Simulation summary

alpha-yttrium fluorosulfide [P4/nmm]; r2SCAN+rVV10; shear modulus: 64 GPa; Young's modulus: 162 GPa
rock-salt protactinium nitride; r2SCAN meta-GGA; shear modulus: 101 GPa; Young's modulus: 265 GPa
CuAu-I ordered In0.5Ga0.5As; r2SCAN+rVV10; shear modulus: 36 GPa; Young's modulus: 91 GPa
LiNi4Cd8 [I4/mmm]; r2SCAN meta-GGA; shear modulus: 36 GPa; Young's modulus: 94 GPa
Ti6InSb [Pm-3]; DFT (PBEsol); shear modulus: 41 GPa; Young's modulus: 112 GPa
MnCo intermetallic [Pm-3m]; r2SCAN meta-GGA; shear modulus: 119 GPa; Young's modulus: 299 GPa
magnesium rhodium aluminum boride Mg2Rh5AlB2 [P4/mbm]; r2SCAN meta-GGA; shear modulus: 103 GPa; Young's modulus: 263 GPa
ZnIn2GeN4 [I-42m]; r2SCAN meta-GGA; shear modulus: 72 GPa; Young's modulus: 187 GPa